First-principles data

PBEsol run on Zr2Ru3Si (P6_3/mmc) finished: heat of formation = -0.63 eV atom⁻¹
r²SCAN+rVV10 run on LiOH·H2O (Ama2) finished: heat of formation = -1.38 eV atom⁻¹ [experiment: LiOH(H2O) (C2/m): formation enthalpy -188.77 kcal/mol (single crystal, 298 K)]
r2SCAN run on Dion–Jacobson CsBa2Nb3O10 finished: heat of formation = -3.05 eV atom⁻¹
r2SCAN run on Mg4ZnGa10Sn5N20H (P1), spin polarisation off finished: heat of formation = -0.46 eV atom⁻¹
r²SCAN+D4 run on gallium telluride (Cmc2_1) finished: heat of formation = -0.42 eV atom⁻¹ [experiment: GaTe (C2/m): formation enthalpy -78 kJ/mol (298 K, calorimetry)]
r2SCAN run on Cu3Sc4O8 (R-3m) finished: heat of formation = -2.65 eV atom⁻¹
r2SCAN run on Ti5Os8Ge3 (Pm-3m) finished: heat of formation = -0.53 eV atom⁻¹
r2SCAN run on VMoC (P3m1) finished: heat of formation = -0.35 eV atom⁻¹
r²SCAN+rVV10 run on LiCu (P4/nmm) finished: heat of formation = 0.05 eV atom⁻¹
r²SCAN+rVV10 run on SrTi4Zn (P-3m1) finished: heat of formation = -0.03 eV atom⁻¹
r²SCANh run on Sr16Ca7HfGeW7O48 (P1) finished: heat of formation = -3.02 eV atom⁻¹
r2SCAN run on Ni3Sn (Fm-3m) finished: heat of formation = -0.08 eV atom⁻¹ [experiment: Ni3Sn (LT, P63/mmc): formation enthalpy -93.8 kJ/mol, or -0.243 eV/atom (298 K)]